DFT results

- tetramanganese nitride (Mn4N) (Pm-3m, No. 221): vdW-DF-C09 net magnetic moment μ 0.29 μB/atom; vs experimental value: saturation moment per atom = 0.2 μB
- Pb5Hg3S4Se4 (R3m): revPBE+D3(BJ) formation energy per atom -0.26 eV/atom
- Ga1 Se4 Ta1 (P2/m, No. 10): revPBE (remark: doubtful: it includes the strain energy of another functional's geometry) formation energy per atom -0.48 eV/atom
- Ag1 H4 Na3 O4 (Cm, No. 8): RPBE (remark: doubtful) hole eff. mass (directional harmonic avg.) 2.789 m_0
- Ag1 Br2 K1 (P-3m1, No. 164), biaxially strained by +1.5% in the (0001) plane, cell otherwise fixed: r2SCAN meta-GGA calculated E_g 2.80 eV
- Ca1 Lu2 S4 (Fd-3m, No. 227): MACE-MPA-0 (machine-learned potential) bulk elastic modulus 60 GPa
- Ge1 O6 Si2 (C2, No. 5), ε_biax = -1.6% in the (001) plane: PET-OMAD-S (machine-learned potential) V/N 12.7 Å^3/atom
- Rb6Ir3CoO12 (R-3): PBE+U V/N 17.9 Å^3/atom
- Al4 Co1 Rh1 Ta2 (R-3m, No. 166), pressurized to 12 GPa: CHGNet 0.3.0 (machine-learned potential) V/N 13.9 Å^3/atom
- Ba1 O6 Ru2 Sn1 (P4/mmm, No. 123): SevenNet-l3i5 (machine-learned potential) bulk elastic modulus 168 GPa
- Al1 B1 Ga1 N3 (Cm, No. 8): r2SCAN+D3(BJ) cell length a 10.49 Å, b 2.811 Å, c 8.687 Å, theoretical density 4.474 g/cc, average nearest-neighbor distance 1.707 Å, conventional unit-cell parameter β 119.9 °
- aluminum niobate (AlNbO4) (Cmmm, No. 65): HSE06@PBE calculated E_g 3.45 eV
- Al1 Ga1 In2 S6 (Cm, No. 8): HSE06@PBE calculated lowest direct band-gap energy E_dir 2.202 eV
- scandium oxide (Sc2O3) (C2/m, No. 12): r2SCAN meta-GGA electron effective mass 2.57 m_0
- Ni2PCl (P-4m2), +3% biaxial strain in the (001) plane: GGA-PBE lattice strain Δd/d_0 of the (001) planes -2.026 %
- Al2AsSb (R3m), -1.5% biaxial strain in the (0001) plane: PBEsol0 calculated lowest direct band-gap energy E_dir 1.893 eV
- Li5 N2 Sc1 Te1 (P4/mmm, No. 123): DFT-LDA stiffness matrix element C44 20.61 GPa
- Cs2 F4 Mg1 (I4/mmm, No. 139), pressurized to 2 GPa: MACE-MPA-0 (machine-learned potential) V/N 18.2 Å^3/atom
- Mo1 Pt1 Se2 Te2, 2D sheet: HSE06 hybrid DFT calculated E_g 0.00 eV
- rock-salt titanium nitride: PBE+rVV10L (remark: without LO-TO splitting) maximum zone-center phonon frequency (no LO-TO splitting) 517 1/cm
- Co7 Fe8 Ni1 (P4/mmm, No. 123), ε_biax = +1% in the (001) plane: MACE-MPA-0 (machine-learned potential) strain energy 1.937 meV/atom, mean biaxial stress (tension positive) 2.687 GPa
- Pb2 S1 Se1 (Pmm2, No. 25): GGA-PBE (remark: without LO-TO splitting) maximum zone-center phonon frequency (no LO-TO splitting) 104 1/cm
- Mg5 O6 Zn1 (R3, No. 146): GGA-PBE cell length a 5.723 Å, c 15.49 Å, theoretical density 3.207 g/cc, average nearest-neighbor distance 1.990 Å
- Mg2SSe (P-4m2), +1% uniaxial strain along [110]: GGA-PBEsol V/N 24.3 Å^3/atom
- Cd1 Hf1 In2 O6 (P-6m2, No. 187): GGA-PBE formation energy per atom -1.79 eV/atom
- Ni3 Pd1 (Fm-3m, No. 225), pressurized to 3 GPa: GGA-PBEsol density of electronic states g(E) within roughly 0.2 eV on either side of the Fermi level 1.591 states/eV per atom, mean carrier speed at the Fermi energy 2.414 10⁵ m/s, DOS spin polarization near E_F -55.74 %, highest spin moment of any atom 0.625 μ_B
- C1 O1 Tl2 (P3m1, No. 156): SevenNet-l3i5 (machine-learned potential) bulk elastic modulus 68 GPa
- Cd1 Mg3 O8 Zn4 (Pm, No. 6): GGA-PBEsol shortest Mg–X distance (X in the first shell) 1.956 Å, longest Mg bond length in the first coordination shell 2.002 Å
- Cd3 Mg2 O8 Zn3 (Pm, No. 6): DFT-LDA (remark: doubtful: it includes the strain energy of another functional's geometry) formation energy per atom -1.81 eV/atom
- Ge1 O4 Ti1 (Cmmm, No. 65): GW (G0W0@PBE) calculated E_g 2.86 eV
- Ta2Nb4C3 (P-3m1), +1.5% uniaxial strain along [1-100], other dimensions held: rev-vdW-DF2 strain energy 4.272 meV/atom, axial stress under uniaxial loading (tensile positive) 6.176 GPa
- Co1 Re2 Si1 (F-43m, No. 216): r2SCAN meta-GGA density of electronic states g(E) within roughly 0.2 eV on either side of the Fermi level 0.405 states/eV per atom, mean carrier speed at the Fermi energy 4.129 10⁵ m/s, DOS spin polarization near E_F -1.91 %, highest spin moment of any atom 1.708 μ_B